{"formula": "CuCr2Te4", "sg": "Fd-3m", "xc": "DFT (r2SCAN)", "D_calc [g cm⁻³]": 6.41, "energy relative to the most stable decomposition products [meV atom⁻¹]": -31, "energy of cohesion [eV per atom]": 3.25, "density of states at the Fermi level [per eV per atom]": 0.34, "experiment": "density = 6.67 g/cm³ (spinel)"}